formula, symmetry, system, functional, remark, result
the Si vacancy on Si-terminated ThSi2-type LaSi2(112), -, "ideal cut, lowest-energy termination", r²SCAN, this method missed its lab check on pure metals' adatoms; a lower path may exist; this ideal face wouldn't be stable in equilibrium, "E_m∥, migration barrier in the [-110] direction 3.40 eV; E_a of diffusion ∥ [-110], formation energy included, stoichiometric crystal at 300 °C 4.36 eV"
tetragonal BTO, -, "P_O defect, lattice site of multiplicity 1 and Wyckoff letter b, bonded to 2 Ti, bond lengths averaging 2.05 Å", r²SCAN, the perfect host is probably unstable at 0 K, "net atomic charge of P from Bader analysis, defect charge state +5 2.69 e; net atomic charge of P from Bader analysis, defect charge state +3 1.17 e; net atomic charge of P from Bader analysis, defect charge state -1 -1.19 e"
a-In-Ga-O (cation ratio In:Ga = 1:1), -, "In atom (bonded to 5 O; to 6 O without the defect; 2.54 Å from the defect) at an O vacancy holding one H (charge +1; as H on metal; the missing O was bonded to 3 In and 1 Ga; nearest metals Ga at 1.9 Å, In at 2.2 Å, In at 2.5 Å, In at 2.8 Å and In at 3.2 Å)", r²SCAN, "such values missed their lab check, which had only other elements; a learned potential made the glass", QCC C_Q for In-115 -138 MHz; quadrupolar asymmetry 0.15
the reaction H2O* → OH* + H* on Ni/Si-terminated NiSi(111), -, -, harmonic transition-state theory on rev-vdW-DF2, this method missed its lab check on barriers, "log10(k_f/s⁻¹) at 200 °C 10.8; log10(k_f/s⁻¹) at 300 °C 11.0; log10(k_f/s⁻¹) at 400 °C 11.2; log10 k_b (s⁻¹ per site, unit coverages) at 300 °C -2.0; log10 of the probability of reaction per surface impingement from the gas at 300 °C -0.2"
Al, Fm-3m, "interstitial H, another low site, H next to 6 Al, 1.99 Å from the nearest ideal Al site", r²SCAN, not checked against measurements, "E − E_ref (no ZPE, ref. = most stable site in r2SCAN, with H adjacent to 4 Al) 0.12 eV"
amorphous InGaZnO4 of low density (5.53 g/cm³), -, "O atom (bonded to 3 In; to 3 In and 1 Zn without the defect; 2.47 Å from the defect) at an O vacancy holding one H (charge -1; as H on metal; the missing O was bonded to 4 In; nearest metals In at 1.9 Å, In at 2.0 Å, In at 2.5 Å, In at 2.7 Å and Ga at 3.6 Å)", HSE06 on r2SCAN geometries, "such values missed their lab check; a learned potential made the glass; metals trap two of the electrons, and in HSE06 such forms are almost never as stable as charge +1; includes a lasting rearrangement of the glass", nuclear quadrupole coupling constant C_Q of ¹⁷O -4.64 MHz
zincblende Ge0.5Si0.5, -, "Be_Si defect, ordered approximant, net defect charge -2 e, 1×10²⁶ defects/m³, e-ph scattering omitted", r2SCAN + T-matrix and Boltzmann transport, "this method missed its lab check on dopants that give free carriers; the change in the bonds probably reaches beyond the atoms calculated; the real, disordered material conducts heat much less well", average inverse relaxation time for phonon-defect scattering at 0.5 THz 0.0042 ns⁻¹; average inverse relaxation time for phonon-defect scattering at 1 THz 0.067 ns⁻¹; average inverse relaxation time for phonon-defect scattering at 1.5 THz 0.37 ns⁻¹; average inverse relaxation time for phonon-defect scattering at 2 THz 1.5 ns⁻¹; average inverse relaxation time for phonon-defect scattering at 3 THz 15 ns⁻¹; average inverse relaxation time for phonon-defect scattering at 4 THz 14 ns⁻¹
(0001)-oriented alpha-quartz SiO2 substrate with 9.7 geminal surface hydroxyls per nm², -, "ordered monolayer of the silanetriol C10H7F17O3Si (O-H* + R-Si(OH)3 → O-Si(OH)2R* + H2O, R = 1H,1H,2H,2H-perfluorodecyl), 3.25 molecules per square nanometre, with 2 in the computational cell", rev-vdW-DF2, this kind of calculation missed its lab check; such tilts were far too large; the silanes aren't cross-linked, "average cant angle of the tails, measured from the surface normal 35.5 °"